At the r²SCAN+rVV10 level, NaLi2Al3(N3)3N3 (Pmn2_1) shows an energy above competing phases of 106 meV/atom. According to r²SCAN+rVV10, ZnSnAs2 (P-42c) has a shear modulus of 36 GPa and a Young's modulus of 91 GPa. As measured, ZnSnAs2 (I-42d) has a Young's modulus of 98 GPa. At the Boltzmann equation in r²SCAN+U level, CrB4O6N (P6_3mc) (temperature: 300, grain: 20) shows a mean width of the phonons, as a share of their frequency, at 300 K by the Boltzmann equation in r2SCAN+U of 0.30 % and a share of the lattice thermal conductivity that is tunnelling between modes at 300 K by the Boltzmann equation in r2SCAN+U of 0.47 %. At the DFT-r2SCAN level, MgGe(BO3)2 (R-3) (temperature: 300) shows a lattice thermal conductivity along c at 300 K by the Boltzmann equation in r2SCAN of 12.84 W/(m K). According to r²SCAN+rVV10, SiB6As (P-1) has a magnetic moment of 0.00 μB per atom. At the DFT-r2SCAN level, Ir3Si4 (Pnma) shows a root-mean-square Fermi velocity of 7.62 10⁵ m/s, a plasma frequency along a of 2.24 eV, a plasma frequency along b of 4.70 eV and a plasma frequency along c of 2.68 eV. According to DFT-PBEsol, ZrNb3Zn (P4mm) has a bulk modulus of 149 GPa. At the AMSET (on r²SCAN's bands) level, sillenite-type bismuth silicon oxide (wavelength: 248, thickness: 2000, diameter: 50, bias: 3, gap: HSE06, bands: semilocal, permittivity: 56) (remark: with an input set by hand) shows a mobility of electrons in the photodiode of 12.3 cm²/(V s) and a mobility of holes in the photodiode of 5.2 cm²/(V s). At the a fit to the RPA's screening (on r²SCAN's bands) level, LaSn6Ru3IrTe6 (R-3) shows an inverse range of the screening of 1.29 Å⁻¹. At the DFT-PBEsol level, ZrNb2W(331) (Fm-3m) shows a surface energy of 2.41 J/m². At the r²SCAN+rVV10 level, Sr2YSb3Te8 (C2/m) shows a density of 5.35 g/cm³, an energy above competing phases of 101 meV/atom and a cohesive energy of 3.45 eV/atom. At the r²SCAN+rVV10 level, Mg3P16Te3 (Pmn21) shows a density of 2.94 g/cm³, an energy above competing phases of 53 meV/atom and a cohesive energy of 3.40 eV/atom. According to r²SCAN+U, TiTa2O3 (P4/mmm) has a magnetic moment of 0.00 μB per atom. According to DFT-r2SCAN, Zn4CoFe2GaSn4N12 (C2) (remark: the magnetic order is undecided) has a magnetic moment of 0.25 μB per atom. According to DFT-r2SCAN, Sc2Si4O11 (P21/c) has a magnetic moment of 0.00 μB per atom. At the r²SCAN+rVV10 level, Sb4Te5(10-13) (P-3m1) (remark: perhaps lowered by a distortion) shows a surface energy of 0.20 J/m².